[optB88-vdW] trivanadium tetrasulfide (space group No. 176), P on the S site (P_S) (4-fold site), 1 in 16: density of states N(E) averaged over approximately EF ± 0.4 eV = 0.610 states/eV per atom
[PBEsol] Cr3Si-type GeV3, Ca on the vanadium site (Ca_V), 1 in 24: density of states N(E) averaged over approximately EF ± 0.4 eV = 1.158 states/eV per atom
[r²SCAN] SSe3SnTa, Bi on the Se site (BiSe) (next to 1 Sn and 2 Ta) in a sheet, 4.17% Bi: density of states N(E) averaged over approximately EF ± 0.4 eV = 0.253 states/eV per atom
[OFR2] Sc6GeSe2S3 (space group C2/m), neutral Sc interstitial, 36-atom cell: density of states N(E) averaged over approximately EF ± 0.4 eV = 0.501 states/eV per atom